Simulation summary

| Crystal | Space group | System | Theory | Remark | Result |
|---|---|---|---|---|---|
| diamond cubic Si | Fd-3m | Ge(Si)-C(i), M_tot = 0 μ_B at q = 0, M_tot = 1 μ_B at q = -1 | r²SCAN + one-dimensional multiphonon theory with HSE06 coupling | near or past the s-wave limit, so it only shows fast capture; such values missed their lab check badly, and real capture can be far faster | direct non-radiative multiphonon capture cross-section for electrons at 300 K, defect initially in charge state 0 2.8e-13 cm² |
| monoclinic HfO2 | - | Si(Hf)-H(i), M_tot = 0 μ_B at q = +1, M_tot = 1 μ_B at q = 0 | DD-r²SCAN + one-dimensional multiphonon theory with HSE06 coupling | one charge is never the lowest (negative U); one vibration describes it poorly; from an extrapolated curve; other routes probably dominate; such values missed their lab check badly, and real capture can be far faster | direct non-radiative multiphonon capture cross-section for electrons at 300 K, defect initially in charge state +1 2e-16 cm² |
| alpha-Al2O3 | R-3c | Ga(Al)-V(O), spin magnetic moments of 0 and 1 μB in charge states +2 and +1, respectively, metastable in charge state +1 | HSE06 + one-dimensional multiphonon theory | one charge is never the lowest (negative U); other routes probably dominate; such values missed their lab check badly, and real capture can be far faster | direct non-radiative multiphonon capture cross-section for electrons at 300 K, defect initially in charge state +2 1.3e-24 cm²; direct non-radiative multiphonon capture cross-section for electrons at 450 K, defect initially in charge state +2 1.6e-23 cm²; Cn (300 K, direct multiphonon capture, defect charge q = +2 before capture) 2.5e-17 cm³/s |
| cassiterite (SnO2) | - | Cr(Sn) center, M_tot = 2 μ_B at q = +2, M_tot = 1 μ_B at q = +1 | HISS + one-dimensional multiphonon theory with HSE06 coupling | the spin is unsure; other routes probably dominate; such values missed their lab check badly, and real capture can be far faster | direct non-radiative multiphonon capture cross-section for electrons at 300 K, defect initially in charge state +2 7.1e-24 cm² |
| 4H-SiC | P63mc | Si on C's site next to interstitial H, on the hexagonal site of C, net spin 1 μB at charge 0 and 0 μB at charge -1, in a metastable form at charge -1 | r²SCAN + one-dimensional multiphonon theory with HSE06 coupling | one charge is never the lowest (negative U); other routes probably dominate; such values missed their lab check badly, and real capture can be far faster | direct multiphonon hole capture cross-section at 300 K, charge state -1 8e-16 cm² |
| monoclinic ZrO2 | - | As(Zr) center, M_tot = 0 μ_B at q = +1, M_tot = 1 μ_B at q = 0 | r²SCAN + one-dimensional multiphonon theory with HSE06 coupling | one charge is never the lowest (negative U); the carrier changes its orbital on the way; the host also self-traps holes; depends on where the coupling is taken; such values missed their lab check badly, and real capture can be far faster | direct multiphonon hole capture cross-section at 300 K, charge state 0 1.9e-15 cm² |
| cubic Y2O3 | Ia-3 | Ge on Y's site, on the Y site with 6 O neighbours at a mean 2.28 Å, net spin 0 μB at charge -1 and 1 μB at charge -2, in a metastable form at charge -1 | DD-r²SCAN + one-dimensional multiphonon theory with HSE06 coupling | one vibration describes it poorly; the carrier changes its orbital on the way; from an extrapolated curve; such values missed their lab check badly, and real capture can be far faster | direct non-radiative multiphonon capture cross-section for electrons at 300 K, defect initially in charge state -1 1.3e-17 cm² |
| ordered Hf0.5Zr0.5O2 | Pc | N(i) center, M_tot = 0 μ_B at q = +1, M_tot = 1 μ_B at q = 0 | DD-r²SCAN + one-dimensional multiphonon theory with HSE06 coupling | a lower electronic state was found; one vibration describes it poorly; from an extrapolated curve; other routes probably dominate; such values missed their lab check badly, and real capture can be far faster | direct non-radiative multiphonon capture cross-section for electrons at 300 K, defect initially in charge state +1 1.3e-15 cm² |
| InGaZnO4 | P2/m | Sn on In's site next to W on In's site, with its cations ordered, on the In site with 6 O neighbours at a mean 2.19 Å and the In site with 6 O neighbours at a mean 2.19 Å, net spin 1 μB at charge +3 and 2 μB at charge +2, in a metastable form at charge +2 | HISS + one-dimensional multiphonon theory with HSE06 coupling | the pair isn't bound at some charges; the carrier changes its orbital on the way; from an extrapolated curve; near or past the s-wave limit, so it only shows fast capture; such values missed their lab check badly, and real capture can be far faster | direct non-radiative multiphonon capture cross-section for electrons at 300 K, defect initially in charge state +3 3.1e-13 cm² |
| alpha-quartz SiO2 | P3221 | C on Si's site next to a vacancy of O, net spin 0 μB at charge 0 and 1 μB at charge -1, in a metastable form at charge 0 | DD-r²SCAN + one-dimensional multiphonon theory with HSE06 coupling | it has rearranged away from the named sites; such values missed their lab check badly, and real capture can be far faster | direct non-radiative multiphonon capture cross-section for electrons at 300 K, defect initially in charge state 0 7.7e-23 cm² |
| wurtzite GaN | - | Fe(Ga)-V(Ga), spin magnetic moments of 6 and 5 μB in charge states -2 and -3, respectively, metastable in charge state -3 | HSE06 + one-dimensional multiphonon theory | the spin is unsure; the carrier changes its orbital on the way; such values missed their lab check badly, and real capture can be far faster | direct non-radiative multiphonon capture cross-section for electrons at 300 K, defect initially in charge state -2 2e-20 cm²; direct non-radiative multiphonon capture cross-section for electrons at 150 K, defect initially in charge state -2 1.9e-21 cm²; direct non-radiative multiphonon capture cross-section for electrons at 450 K, defect initially in charge state -2 6.4e-20 cm²; Cn (300 K, direct multiphonon capture, defect charge q = -2 before capture) 5.3e-13 cm³/s; Ea of the electron capture cross section around 300 K, defect initially in charge state -2 0.08 eV |
| cubic GaAs | - | Cu(Ga) center, M_tot = 2 μ_B at q = 0, M_tot = 1 μ_B at q = -1 | HISS + one-dimensional multiphonon theory with HSE06 coupling | from an extrapolated curve; such values missed their lab check badly, and real capture can be far faster | direct multiphonon hole capture cross-section at 300 K, charge state -1 5.5e-14 cm² |